First-principles data

Task: estimate the PET-OMat-S (machine-learned potential) result for beta-NaN3.
Answer: volume per atom 15.2 Å³ per atom

Q: What does optB88-vdW give for CdSnS2 (No. 123)?
A: The volume per atom is 23.5 Å³ per atom.

Task: estimate the optPBE-vdW result for InGaAl2P4 (No. 38).
Answer: volume per atom 22.3 Å³ per atom

Q: What does DFT-PBEsol give for Pb2GeSiO8 (No. 12)?
A: The volume per atom is 11.2 Å³ per atom.